DFT results

Formula; Space group; Case; Method; Remark; Result
ZnGeN₂; R3̄m; (101̄0) in-plane biaxial strain of +1.5%; PET-OMAD-S (machine-learned potential); -; "energy relative to the unstrained cell 5.590 meV/atom; mean in-plane stress, positive in tension 5.889 GPa"
In₃GaSe₄; P3m1; [11̄00] axis strained uniaxially by -1%; MACE-MPA-0+D3(BJ) (machine-learned potential); -; "energy relative to the unstrained cell 0.540 meV/atom; uniaxial stress, positive in tension -0.599 GPa"
GeCSi₁₀; Cm; under +1.12% shear between [010] and [001]; DFT (PBE); -; "energy relative to the unstrained cell 0.376 meV/atom; shear stress 0.567 GPa"
W3Mo5; C2/m; +6.75% shear strain between [001] and [010]; EAM (force field); -; "energy relative to the unstrained cell 31.35 meV/atom; shear stress 9.245 GPa"
InAl3O6; R3; +0.75% biaxial strain in the (10-10) plane; DFT (PBE); -; "energy relative to the unstrained cell 1.127 meV/atom; mean in-plane stress, positive in tension 2.760 GPa"
CuZn2GaS4; I-42m; +1.5% uniaxial strain along [001]; PET-OMat-S (machine-learned potential); -; "energy relative to the unstrained cell 0.846 meV/atom; uniaxial stress, positive in tension 0.919 GPa"
GaB₂N₃; Imm2; (001) in-plane biaxial strain of -0.8%; PET-OMAD-S (machine-learned potential); -; "energy relative to the unstrained cell 1.663 meV/atom; mean in-plane stress, positive in tension -4.595 GPa"
cuprite Cu₂O; -; [110] axis strained uniaxially by +3%; DFT (PBEsol); -; energy relative to the unstrained cell 0.361 meV/atom
wurtzite SiC; -; [112̄0] axis strained uniaxially by -1.5%; SevenNet-l3i5 (machine-learned potential); -; "energy relative to the unstrained cell 2.417 meV/atom; uniaxial stress, positive in tension -4.906 GPa"
TiW₄; Fmmm; (001) in-plane biaxial strain of +1.6%; PET-OMat-S (machine-learned potential); -; "energy relative to the unstrained cell 9.998 meV/atom; mean in-plane stress, positive in tension 6.000 GPa"
Sn2Sb2Se5; Cm; -2% uniaxial strain along [100]; DFT-LDA; -; "energy relative to the unstrained cell 2.067 meV/atom; uniaxial stress, positive in tension -1.233 GPa"
SnGeSi2O8; C2; +1.5% biaxial strain in the (001) plane; PET-MAD-S 1.6 (machine-learned potential); -; "energy relative to the unstrained cell 0.793 meV/atom; mean in-plane stress, positive in tension 0.567 GPa"
LiCuBr₂; -; freestanding sheet, uniaxial strain of +1% in the sheet plane, transverse to the shortest primitive vector; MACE-MPA-0 (machine-learned potential); -; "energy relative to the unstrained cell 0.231 meV/atom; uniaxial stress, positive in tension 0.165 N/m"
Sr2CuO2I2; -; sheet, +0.5% biaxial strain in its plane; DFT (PBE); -; energy relative to the unstrained cell 0.424 meV/atom
Ba₂NbZrO₆; P4/mmm; (100)-plane biaxial strain: -4.5%, cell clamped out of plane; DFT (PBEsol); doubtful; energy relative to the unstrained cell 90.14 meV/atom
Ag₂Se; Fm3̄m; (001) in-plane biaxial strain of +1.2%; DFT (PBEsol); -; "energy relative to the unstrained cell 0.295 meV/atom; mean in-plane stress, positive in tension 0.251 GPa"